{"compound": "monoclinic hafnium dioxide", "system": "C atom occupying an O lattice site next to a C atom occupying an O lattice site, charge +1, spin 1/2, on the O site with 3 Hf at a mean 2.08 Å and the O site with 3 Hf at a mean 2.08 Å, about C1 symmetry, nucleus: Hf with 5 O at 2.08 to 2.18 Å and 2 C at 2.22 to 2.29 Å, 2.29 Å from the atom with the most spin", "method": "DFT-HSE06", "remark": "hardly checked against measurements for such a metal; the orbital term is left out, and may be large; the isotropic part lacks core polarization", "principal ¹⁷⁷Hf hyperfine value (smallest in size) [MHz]": 6.48, "principal ¹⁷⁷Hf hyperfine value (middle in size) [MHz]": -35.4, "principal ¹⁷⁷Hf hyperfine value (largest in size) [MHz]": -47.5}